Calculated properties

Q: What does r2SCAN on r2SCAN+rVV10 geometries give for a surface Hf atom (bonded to 6 O; 0.9 Å below the adsorbate-free surface's top heavy atom) beside reacted SiMe3Cl (split into C3H9Si (on O) and Cl (on Hf)) on clean monoclinic HfO<sub>2</sub>(001) surface (adsorbate coverage of 0.95 per nm²) (remark: the surface is metastable, as it has a lower form; other products may be lower)?
A: The ground-state Bader charge of Hf is 2.64 e and the Hf Bader charge (core-hole state, incl. hole charge) is 2.77 e.